{"formula": "one H2 molecule on free-standing monolayer h-BN with a ten-atom hole (two fused rings) whose 8 rim atoms each carry one H", "case": "permeation TS, relaxed defect asymmetric about the sheet plane, one side designated upper", "xc": "r²SCAN+rVV10", "highest harmonic vibrational frequency of the guest (sheet fixed) [cm⁻¹]": 4409, "ω_harm of the guest (2nd highest mode, fixed sheet) [cm⁻¹]": 402, "3rd highest guest harmonic frequency in the rigid-membrane approximation [cm⁻¹]": 265, "4th highest normal-mode frequency of the guest in the harmonic, frozen-sheet approximation [cm⁻¹]": 228, "5th highest normal-mode frequency of the guest in the harmonic, frozen-sheet approximation [cm⁻¹]": 225, "imaginary frequency ν_i of the reaction-coordinate mode (fixed membrane) [cm⁻¹]": 211}
{"formula": "one HF molecule on free-standing graphene with a six-atom hole (one ring) whose 6 rim atoms are replaced by N", "case": "at the transition state for passing through", "xc": "r²SCAN+rVV10", "highest harmonic vibrational frequency of the guest (sheet fixed) [cm⁻¹]": 3631, "ω_harm of the guest (2nd highest mode, fixed sheet) [cm⁻¹]": 771, "3rd highest guest harmonic frequency in the rigid-membrane approximation [cm⁻¹]": 582, "4th highest normal-mode frequency of the guest in the harmonic, frozen-sheet approximation [cm⁻¹]": 195, "5th highest normal-mode frequency of the guest in the harmonic, frozen-sheet approximation [cm⁻¹]": 176}